Computed values

PBE0-D3(BJ) run on gaseous NbHCl4 finished: Nb-H distance (centre to ligand) = 1.706 Å, shortest Nb-Cl distance (centre to ligand) = 2.258 Å, longest Nb-Cl distance (centre to ligand) = 2.289 Å, intrinsic atomic orbital charge on the central Nb = 1.17 e, Bader charge on the central Nb = 2.28 e
ωB97X-D3(BJ) run on gaseous NbH⁺, quartet, cation of: niobium monohydride finished: Nb-H distance = 1.726 Å